Computed values

MgPb₂S₂Se (Imm2) by GGA-PBE (remark: doubtful; without LO-TO splitting) -> highest phonon wavenumber at q = 0 (without LO–TO splitting) 322 cm-1